Computed values

1. MgBaAsH(11-20) (space group P3m1), 9.0 Å slab: HISS E$_{vac}$ − E$_{VBM}$ 4.70 eV